First-principles data

Crystal & System & Method & N$_{α}$ − N$_{β}$ at R = 2.2 Å \\
\hline
S + Tl system (two neutral atoms in free space) & different orbitals for different spins, lowest state found & scalar-relativistic r2SCAN & 1 \\